First-principles data

Q: What does PBE+D3 give for an AlGaAs₂(112̄0) slab (P3m1) (10.0 Å film) (remark: doubtful: it includes the strain energy of another functional's geometry)?
A: The surface energy is 0.79 J/m².

Q: What does DFT (PBEsol) give for a neutral S vacancy in a sheet of HfS2 (36-atom cell) (remark: doubtful)?
A: The net spin moment of the cell is 0.467 μB and the largest spin moment on one atom is 0.026 μB.

Measurements on In2O3 (R-3c) find a formation enthalpy of -925.92 kJ/mol (α, 298 K).
Q: What does PBEsol+D3(BJ) give for corundum-type In2O3 (R-3c)?
A: The energy of formation is -1.79 eV per atom.

Task: estimate the DFT-LDA result for a Hg₃Li(0001) slab (P6₃/mmc) (9.4 Å film).
Answer: surface energy 0.62 J/m²

Q: What does HSE06@PBE give for a thin film exposing the (100) face of ZnMgF₄ (about 13 Å thick ({110} on the underlying tetragonal axes), with Cl for the outermost F)?
A: The electron affinity is 5.08 eV.

Q: What does Stillinger-Weber (force field) give for a ZnCd₂S₂Se(0 1 0) slab (Imm2) (18.2 Å film)?
A: The surface energy is 0.93 J/m².

Q: What does DFT (PBEsol) give for a silicon atom occupying an arsenic lattice site in KCsAs₂F₁₂ (P1̄) (25% Si)?
A: The net spin moment of the cell is 1 μB and the largest spin moment on one atom is 0.159 μB.

Task: estimate the DFT-LDA result for the (001) surface of ZrTiO4 (P2/c) (10.3 Å film).
Answer: ionization potential 6.32 eV

Q: What does r2SCAN meta-GGA give for a ullmannite NiSbS(0 0 1) slab (8.8 Å film)?
A: The mean distance to the nearest neighbour is 2.362 Å, the distance between the film's outermost nuclei is 7.528 Å and the shortest distance between two atoms is 2.254 Å.

Task: estimate the DFT (PBEsol) result for Mg₃SeO₆ (R3̄).
Answer: energy of formation -2.01 eV per atom

Task: estimate the r2SCAN meta-GGA result for an AlCo₂Fe₃(1 1 0) slab (P4/mmm) (7.9 Å film).
Answer: work function 4.77 eV

Task: estimate the DFT (PBE) result for the (11-20) surface of Si2GeSn (R3m) (6.1 Å film, hydrogen-capped).
Answer: ionization potential 4.74 eV

Task: estimate the PW91 result for a CaSrSTe(112̄0) slab (R3m) (8.8 Å film) (remark: doubtful: it includes the strain energy of another functional's geometry).
Answer: surface energy 0.68 J/m²

In the lab, BN (cubic, F-43m) shows an electron affinity of -0.3 eV.
Task: estimate the HSE06@PBE result for a zinc-blende BN(1 1 0) slab (7.6 Å film).
Answer: electron affinity 3.55 eV

Task: estimate the DFT-LDA result for a NiCo₂Mo₂(1 1 0) slab (I4/mmm) (3.7 Å film).
Answer: work function 4.44 eV

Q: What does DFT (PBE) give for the (111) surface of L12 Ni3Fe (Pm-3m) (4.1 Å film)?
A: The work function is 4.96 eV.

Q: What does MACE-MPA-0 (machine-learned potential) give for InAl2P3 (Cmc21)?
A: The energy of formation is -0.49 eV per atom.

Q: What does HSE06 hybrid DFT give for the (010) surface of HfSnO4 (Cmmm) (6.9 Å film)?
A: The calculated smallest direct gap is 4.226 eV.

Q: What does r2SCAN+SOC give for an indium atom occupying a silicon lattice site (6-fold site) in TiHfCSi (Pm) (1 in 8)?
A: The density of states within about 0.4 eV of the Fermi level is 0.412 states/eV per atom.

Task: estimate the LAK result for Hf2Se3S (P-3m1) (remark: doubtful: it includes the strain energy of another functional's geometry).
Answer: energy of mixing from HfS2 and HfSe2 in the P-3m1 structure 2.661 meV/atom

Q: What does PET-OMAD-S+D3(BJ) (machine-learned potential) give for Zn2SnSiN4 (Pc)?
A: The volume is 11.5 Å³ per atom.

In experiments on HfO2 (phase not stated), the electron affinity is 2.5 eV.
Q: What does DFT (PBEsol) give for a t-HfO₂(1 0 0) slab (7.1 Å film)?
A: The electron affinity is 2.17 eV.

Task: estimate the DFT (PBE) result for the (100) surface of orthorhombic LaScO3 (Pnma) (11.5 Å film).
Answer: electron affinity 1.73 eV

Q: What does DFT (PBEsol) give for PtCoGeSi (Pmn2₁)?
A: The volume is 13.9 Å³ per atom.